Computed values

hexagonal-diamond Ge in P63/mmc, (11-20) surface, 4.0 Å film, hydrogen-capped | DFT-PBE | electron affinity: 2.8 eV
Pb3SnTeSSe2, 2D slab | DFT-PBE (remark: doubtful) | electron affinity: 3.1 eV
(001)-oriented InGaAlN$_3$ surface in P2$_1$, 14.6 Å thick | DFT-PBE | electron affinity: 4.3 eV
(001)-oriented cesium triiodide surface in Pnma, 10.1 Å thick | DFT-r2SCAN | electron affinity: 4.0 eV
(010)-oriented Ga$_3$AlAs$_3$Sb surface in Cm, 6.1 Å thick | HSE06@PBE | electron affinity: 4.6 eV
(001)-oriented rutile-type chromium dioxide surface, 5.8 Å thick | WC | electron affinity: 5.7 eV
corundum-type In2O3 in R-3c, (10-11) surface, 6.9 Å film | DFT-PBE | electron affinity: 6.2 eV; vs lab value: In2O3 (Ia-3): electron affinity 4.5 eV
(11$\bar{2}$0)-oriented hexagonal lithium peroxide surface, 6.3 Å thick | DFT-PBE | electron affinity: 2.1 eV
SnPt$_2$S$_2$TeSe$_3$, 2D sheet | DFT (LDA) (remark: doubtful) | electron affinity: 4.3 eV
HfO2 in Pca21, (100) surface, 10.5 Å film | PW91 | electron affinity: 2.9 eV; vs lab value: HfO2 (phase not stated): electron affinity 2.7 eV
titania(B) in C2/m, (100) facet, 11.7 Å thick | DFT-PBE | electron affinity: 4.7 eV; vs lab value: TiO2 (rutile, P42/mnm): electron affinity 3.9 eV (approximate)
(100)-oriented SiGe surface in Pmma, H-terminated 7.9 Å slab | revPBE | electron affinity: 3.2 eV
(100)-oriented CsCNS surface in Pnma, 8.2 Å thick | TPSS | electron affinity: 1.1 eV
InGaNAs in R3m, (11-20) surface, 3.7 Å film | PBE+D3(BJ) | electron affinity: 3.9 eV
(11$\bar{2}$0)-oriented K$_4$PtPd surface in R$\bar{3}$m, 10.7 Å thick | DFT-PBEsol | electron affinity: 2.1 eV
(110)-oriented Sc$_3$InN$_4$ surface in P4/mmm, 9.1 Å thick | DFT-PBE | electron affinity: 2.8 eV
(010)-oriented wolframite-type scandium tantalate surface, 11.4 Å thick | DFT-PBE | electron affinity: 3.0 eV
(100)-oriented tetragonal zirconium oxysulfide surface, 3.6 Å thick | r2SCAN+D3(BJ) | electron affinity: 4.3 eV
hexagonal antiperovskite Ba3NSb in P63/mmc, (11-20) surface, 11.4 Å film | RPBE | electron affinity: 0.5 eV
ZrPtSe$_2$Te$_2$, 2D sheet | DFT-PBEsol (remark: doubtful) | electron affinity: 4.5 eV
bismuth(III) sulfide in R$\bar{3}$m, 2D sheet, thickness 1 layer | HSE03 | electron affinity: 5.2 eV
Zr2Pt2SeS7, sheet | DFT-PBEsol (remark: doubtful) | electron affinity: 5.3 eV
Janus PtSSe, 2D sheet, thickness 1 layer | DFT (LDA) (remark: doubtful) | electron affinity: 4.4 eV
(11$\bar{2}$0)-oriented Ga$_2$AlPAs$_2$ surface in P3m1, 10.0 Å thick | DFT-PBEsol | electron affinity: 4.5 eV
(10$\bar{1}$0)-oriented wurtzite aluminium phosphide surface in P6$_3$mc, 6.7 Å thick | PBE+D3(BJ) | electron affinity: 3.8 eV
(010)-oriented CsGaSe$_3$ surface in P2$_1$/c, 6.4 Å thick | DFT (LDA) | electron affinity: 2.6 eV
Ga$_2$SeS in Cm, 2D sheet, 2 layers thick | PBE0@PBE (remark: doubtful) | electron affinity: 3.1 eV
InGaSSe in P3m1, sheet, 4 layers | PBE+D3 (remark: doubtful) | electron affinity: 4.2 eV
(11$\bar{2}$0)-oriented Mg$_2$Zn$_2$S$_3$Se surface in P3m1, 5.9 Å thick | DFT-r2SCAN | electron affinity: 3.0 eV
(010)-oriented ScGa$_2$Al$_3$N$_6$ surface in C2/m, 13.4 Å thick | DFT-r2SCAN | electron affinity: 4.2 eV
(001)-oriented beta-GaAlO$_3$ surface in C2/m, 16.8 Å thick | HSE06@PBE | electron affinity: 5.2 eV
ScGe2SbS5 in P3m1, sheet, 1 layer | DFT (LDA) (remark: doubtful) | electron affinity: 5.8 eV